Calculations on the O-Zr pair (O<sub>N</sub>–Zr<sub>Al</sub>) in AlN (charge -1, spin 1/2, about Cs symmetry, nucleus: Al with 4 N at 1.87 to 1.89 Å, 2.95 Å from the atom with the most spin, mean of 2 alike) with DD-PBE0 on HSE06 geometries (remark: the isotropic part lacks core polarization) yield an a<sub>iso</sub>(²⁷Al) of 6.57 MHz and a ²⁷Al anisotropic hyperfine constant b (A∥ = a + 2b) of 0.99 MHz.
With RPBE//rev-vdW-DF2, we obtain for the reaction Pt(CH2CHCH2)2* → Pt(CH2CHCH2)* + CH2CHCH2* on Si-terminated PtSi(011) (axes b < a < c) precovered with 3.8 N(CH3)2 per nm² (1.58 nm² cell) an energy of the activated complex relative to the reactant in the gas phase of 1.36 eV.
Calculations on a surface O atom (bonded to 3 Zn, and to Al of the adsorbate; 0.8 Å below the adsorbate-free surface's top heavy atom) beside the adsorbed product of the step AlMe2* → AlMe* + Me* (earlier: AlMe3 monomer dissociates at its bond to Me) on pristine wurtzite ZnO(10-10) (coverage 0.75 per nm²) with r²SCAN on r²SCAN+rVV10 geometries (remark: the product may have lower forms) yield a Bader atomic charge q(O) in the electronic ground state of -1.40 e and an O Bader charge (core-hole state, incl. hole charge) of -0.88 e.
With r2SCAN meta-GGA, we obtain for an O atom (bonded to 1 In and 3 Ga; 2.75 Å from the defect) at an O vacancy holding two H (charge +2; as one H on metal and a hydroxyl; the missing O was bonded to 1 In and 2 Ga; nearest metals Ga at 1.9 Å, In at 2.2 Å, Ga at 2.5 Å, Ga at 2.8 Å and Ga at 3.6 Å) in amorphous indium gallium oxide with an atomic In:Ga ratio of 1:2 (remark: such values missed their lab check; a learned potential made the glass) a C_Q (e²qQ/h) of ¹⁷O of 2.07 MHz and an electric field gradient asymmetry parameter of 0.37.
Calculations on the Y-H pair (Y<sub>Hf</sub>–H<sub>i</sub>) in HfO<sub>2</sub> in Pca2<sub>1</sub>, No. 29 (charge -2, C1 symmetry, local vibrational mode: the 3rd highest of 3) with PBEsol at r²SCAN's lattice yield a vibrational wavenumber in the harmonic approximation using a cell with 96 sites and a single k point of 1074 cm-1.
With r²SCAN ΔSCF, we obtain for the La-H pair (La<sub>Hf</sub>–H<sub>i</sub>) in HfZrO<sub>4</sub> in Pc, No. 7 (polar orthorhombic phase, Hf and Zr in alternate (001) planes, charge 0, atom: O with 1 H at 0.98 Å, 1 Hf at 2.11 Å, 1 Zr at 2.28 Å and 1 La at 2.46 Å, 1.0 Å from the defect) (remark: such values missed their lab check) an O 1s BE shift referenced to the same crystallographic site in the pristine host of 2.19 eV, an O 1s binding energy minus its site-averaged value in the defect-free lattice of 1.97 eV, an initial-state component of the oxygen 1s XPS chemical shift, referenced to the same crystallographic site in the defect-free host of 1.46 eV and a ΔE<sub>B</sub>(O 1s) due to final-state effects (vs. the same site in the pristine host) of 0.73 eV.
Calculations on the band of the symmetric C-H stretch of CH2 bonded to C and N (one mode per cell) at the reacting site after the step Si-H* + Hf(NEtMe)4 → Si-Hf(NEtMe)3* + HNEtMe on Si<sub>0.5</sub>Ge<sub>0.5</sub>(100)-(2×1) with the single dangling bond of every dimer atom passivated by H (1.2 nm² cell) with r²SCAN+rVV10 (remark: one random arrangement of the alloy; the product may have lower forms) yield an average length of the stretching bonds of 1.105 angstrom and a Cartesian harmonic force constant k coupling the two atoms along their bond of 26.5 eV/Å².
Calculations on one impact of a neutral 25 eV Ar atom on reconstructed clean β-Si<sub>3</sub>N<sub>4</sub>(0001) (incident along the normal, aimed at a point 0.1 Å from the highest atom, which is N, on a line that passes 0.10 Å from N at the top and 1.47 Å from Si 0.6 Å below the top, slab at 0 K, at the moment of the greatest force on the projectile) with PBEsol on r²SCAN geometries (remark: not checked against measurements; one trajectory, not a mean) yield a potential energy change ΔE<sub>pot</sub> from the resting slab and far-off projectile of 9.12 eV.
Calculations on the F-P pair (F<sub>O</sub>–P<sub>Si</sub>) in zircon (ZrSiO<sub>4</sub>) (charge -1, spin 1/2, about C1 symmetry, nucleus: Zr with 1 F at 2.10 Å and 7 O at 2.17 to 2.33 Å, 3.47 Å from the atom with the most spin) with PBEsol on HSE06 geometries (remark: hardly checked against measurements for such a metal; this charge is never the stable one; the orbital term is left out, and may be large; the isotropic part lacks core polarization) yield a ⁹¹Zr anisotropic hyperfine coupling constant b (A∥ = a + 2b) of -9.36 MHz.
Calculations on substitutional Ni on the Ti site in rutile (TiO<sub>2</sub>) (charge -1, spin 1/2, about C2h symmetry) with DD-PBE0 on HSE06 geometries yield an integrated spin density summed over all Ni sites of 0.88 electrons, an integrated spin density summed over all O sites of 0.03 electrons and an integrated spin density summed over all Ti sites of 0.10 electrons.
With r²SCAN+rVV10, we obtain for perovskite SrTiO3 with 4 Na for Sr and 4 Ta for Ti in 8 formula units (one quasi-random cell, stress-free, space group P1) (remark: not checked against measurements) a CN_eff(Na) of 8.6, a maximum Na displacement from the ideal position of 0.39 angstrom, an average bond length at the Ti sites of 1.941 angstrom, a shortest nearest-neighbour bond length at Ti sites of 1.796 angstrom, a CN_eff(Ti) of 5.5 and a maximum Ti displacement from the ideal position of 0.20 angstrom.
Calculations on a Zr atom (bonded to 6 O at 2.02 to 2.33 Å; 2.3 Å from the defect's centre; 1.5 Å into the orthorhombic Hf0.5Zr0.5O2 from the interface) at an O vacancy (charge 0; 0.4 Å into the orthorhombic Hf0.5Zr0.5O2 from the interface) in a stack of interface model of orthorhombic Hf<sub>0.5</sub>Zr<sub>0.5</sub>O<sub>2</sub>(100) on a-SiO<sub>2</sub> with r²SCAN ΔSCF on HSE06 geometries (remark: atoms' shifts narrowly missed their lab check; one small model of the interface; the alloy is an ordered stand-in) yield a Zr 3d chemical shift relative to the same atom in the absence of the defect of -0.19 eV.
Calculations on gaseous BH2(OiPr) (name: isopropoxyborane) with binary-encounter-Bethe (BEB) theory on Hartree-Fock orbitals with an ωB97M-V threshold (remark: this method missed its lab check) yield a maximum total electron ionization cross section σ<sub>max</sub> of 11.5 Å².
With HSE06 on r²SCAN geometries, we obtain for Br-doped ZnTe (F-43m, 6.25% of Te sites substituted, 1.1×10²¹ cm⁻³) (periodic array of neutral dopants, at the undoped r2SCAN+rVV10 lattice, no spin-orbit coupling) (remark: this method missed its lab check; the sampled k-points may miss some valleys) a blue shift of the absorption edge of the undoped host at the same electron concentration in jellium of 0.785 eV, an electron optical mass in the jellium-doped pure host at equal carrier density of 0.275 mₑ and an unscreened Drude plasma energy with the dopants replaced by jellium at the same free-electron density of 2.36 eV.
With PBEsol on HSE06 geometries, we obtain for substitutional Re on the Ga site in GaN (charge +2, spin 1, about C3v symmetry, nucleus: N with 4 Ga at 1.93 to 1.96 Å, 3.77 Å from the atom with the most spin, mean of 6 alike) a ¹⁴N isotropic hyperfine coupling constant of 0.98 MHz, a ¹⁴N anisotropic hyperfine constant b (A∥ = a + 2b) of 0.16 MHz and a Voronoi atomic spin population ρ of 0.007 electrons.
With r2SCAN meta-GGA, we obtain for iron at the Σ3 (111)[1-10] symmetric tilt grain boundary in fcc copper (one solute atom per 0.66 nm²) (remark: not checked against measurements) a surface segregation energy from a substitutional site in bulk Cu, solute at its most stable site on either fracture surface (negative if bound) of -0.02 eV.
With r²SCAN on HSE06 geometries, we obtain for Nb on Mg's site in MgO in Fm-3m (charge 0, spin 3/2, about Oh symmetry, nucleus: Nb with 6 O at 2.21 Å, part of the defect and with the most spin) (remark: not checked against measurements) a ⁹³Nb NQCC of 0.00 MHz.
With RPBE//r²SCAN+rVV10, we obtain for the reaction C2H5* → C2H5(g) (desorption of a radical) at a surface Ga atom on otherwise clean GaAs(110) surface (a neighbouring As bears nothing, 1.35 nm² cell) (remark: not checked against measurements) an energy cost of desorption of 0.71 eV.
With r²SCAN+rVV10, we obtain for the band of the Hf-Cl stretch of Cl bonded to Hf (mixed with the motion of the slab's own bonds; the lower in wavenumber of 2 such; 2 modes per cell) at the reacting site after the step HfCl4 → HfCl3* + Cl* on bare p(2x2) Si(100) slab with buckled Si–Si dimers (1.2 nm² cell) (remark: the product may have lower forms; less sure, as it couples to atoms that were held) a lowest harmonic normal-mode frequency within the band of 326 cm-1 and a maximum harmonic wavenumber among the band's modes of 356 cm-1.
Calculations on a substitutional H on an O site in amorphous indium tin oxide (In/Sn = 9/1) with HISS (remark: a learned potential made the glass; not checked against measurements; in r2SCAN it would probably ionise first at most sites) yield a standard deviation over sites of the lowest single-hop barrier, charge +1, from H on metal to a hydroxyl of 0.33 eV and a std. dev. of the lowest single-hop energy barrier over sites, H migration among metal sites, charge state +1 of 0.83 eV.
With r²SCAN+rVV10 in VASP, we obtain for SiH(NMe2)3 adsorbed on hydroxylated bixbyite In2O3(111), with 3.4 bridging OH per nm² (coverage 0.56 per nm², intact) (remark: not checked against measurements; at best metastable, as a reacted form is lower in r2SCAN+rVV10) a binding energy to the surface (negative if bound) of -1.25 eV.
With r²SCAN-D4/SMD//B3LYP-D4 with 12 explicit outer waters, we obtain for the aqueous equilibrium [Ce(C2H3O2)2(H2O)6]⁺ + C2H3O2⁻ ⇌ [Ce(C2H3O2)3(H2O)4] + 2 H2O (ligand, in any protonation state: acetate) (remark: the same calculation in ωB97M-V/SMD missed its lab check; the method's mean absolute error on like measurements is 2.9 log units; Ce's f orbital was held fixed, which can move it by several kJ/mol) a binding constant expressed as log10 K at 25 °C of 1.0.
With HSE06 on r²SCAN geometries, we obtain for heavily doped ZnSe (F-43m) with 3.12% substitution of Se by P ([P] = 6.9×10²⁰ cm⁻³) (periodic array of neutral dopants, at the undoped r2SCAN lattice, no spin-orbit coupling) (remark: this method missed its lab check) a calculated ΔE<sub>g</sub> (undoped host, same hole density, jellium background) of -0.003 eV, an optical bandgap increase of the undoped host with as many holes in a homogeneous neutralizing background of 0.280 eV, an optical mass of the pristine host at the same hole density with compensating jellium of 0.668 mₑ and an unscreened plasma energy E<sub>p</sub> of the host crystal with the same hole density compensated by jellium instead of dopant ions of 1.19 eV.
Calculations on GaAlAs<sub>2</sub> (P-4m2) containing 1.4×10²¹ C atoms/cm³ in place of 12.5% of the Al atoms (ordered alloy, periodic array of neutral dopants, at the undoped r2SCAN lattice, no spin-orbit coupling) with HSE06 on r²SCAN geometries (remark: not checked against measurements) yield a VBM energy of the doped crystal relative to the pristine VBM, after alignment at the host cores of 0.019 eV, a valence-band-edge spectral weight after doping of 95 %, a C character of the VBM of 1.3 %, a minority-spin VBM minus majority-spin VBM of 0.018 eV, a shift of the conduction band minimum on doping, referenced to the host atomic cores of -0.094 eV and a CBM spectral weight of 91 %.